An atomically thin sheet of ordered GeS0.5Se0.5 (+2% biaxial strain in its plane) was studied in WC (remark: doubtful), where its m_e* equals 0.22 m_e.
N8Si6Sr (#44) (-4.5% uniaxial strain along [001]) was studied in PBEsol, where its m_e* equals 1.82 m_e.
Within GLLB-SC, 2H-Se2W (-2% biaxial strain in the (0001) plane) is found to have a m_e* of 0.41 m_e.
Within GFN1-xTB (tight binding), ordered WS0.75SeTe0.25 (#8) (+1.6% uniaxial strain along [010], other dimensions held) (remark: doubtful) is found to have a m_e* of 0.70 m_e.